DFT results

InAl4PAs4 (R3m)
functional: PBEsol+D3(BJ)
hole conductivity effective mass (directional harmonic mean): 0.248 m_e

NaAgTl2S2Se2 (C2)
functional: r2SCAN
hole conductivity effective mass (directional harmonic mean): 0.271 m_e
highest zone-center phonon frequency of the computed cell: 268.8 cm^-1

Fr2YInI6 (Fm-3m)
functional: SOGGA11
remark: doubtful
hole conductivity effective mass (directional harmonic mean): 2.836 m_e

SrAl2Te4 (Cccm)
functional: AM05
remark: doubtful
hole conductivity effective mass (directional harmonic mean): 0.536 m_e

K2PF5 (I4mm)
functional: LDA
remark: doubtful
hole conductivity effective mass (directional harmonic mean): 4.085 m_e

Sr3ZnO4 (I-42m)
functional: PBEsol
hole conductivity effective mass (directional harmonic mean): 3.898 m_e

Si2SeS2 (Cc)
functional: N12
hole conductivity effective mass (directional harmonic mean): 1.256 m_e

Rb2PI5 (I4mm)
functional: r2SCAN
hole conductivity effective mass (directional harmonic mean): 1.806 m_e

Ag3CuS2 (R-3m)
functional: LDA
hole conductivity effective mass (directional harmonic mean): 0.424 m_e
elastic modulus C11: 82.85 GPa
elastic modulus C12: 90.91 GPa
elastic modulus C13: 45.71 GPa
elastic modulus C33: 65.35 GPa

In4BiSb3S12 (Pm)
functional: r2SCAN
hole conductivity effective mass (directional harmonic mean): 1.215 m_e
highest zone-center phonon frequency of the computed cell: 325.0 cm^-1
E_mix (ref. InSbS3 and InBiS3, both Pnma): 1.580 meV per atom

MgHfO3 (R-3)
functional: AM05
remark: doubtful
hole conductivity effective mass (directional harmonic mean): 2.118 m_e

Ba4MgTe5 (R-3m)
functional: r2SCAN
hole conductivity effective mass (directional harmonic mean): 0.530 m_e

AgAuTlBiCl6 (R3)
functional: r2SCAN
remark: doubtful
hole conductivity effective mass (directional harmonic mean): 3.882 m_e

SrSnHgO2Br2 (Cm)
functional: PBEsol+D3(BJ)
hole conductivity effective mass (directional harmonic mean): 1.402 m_e

MgCd3SeTe2S (Pm)
functional: LDA
remark: doubtful: the gap is so narrow that the bands may be inverted
hole conductivity effective mass (directional harmonic mean): 0.172 m_e

Fr2KYCl6 (Fm-3m)
functional: r2SCAN
remark: doubtful
hole conductivity effective mass (directional harmonic mean): 2.493 m_e